Computed values

An O atom (bonded to 1 In and 2 Ga; 3.58 Å from the defect) at an O vacancy (charge +2; the missing O was bonded to 2 Ga and 2 Zn; nearest metals Ga at 2.1 Å, Zn at 2.2 Å, Zn at 2.3 Å, Ga at 2.3 Å and In at 3.4 Å) in amorphous InGaZnO₄ generated with a cooling rate of 3 K/ps was studied in r2SCAN (remark: such values missed their lab check; a learned potential made the glass), where its ¹⁷O NMR quadrupolar coupling parameter C_Q equals 5.22 MHz and its electric-field-gradient (EFG) asymmetry η equals 0.56.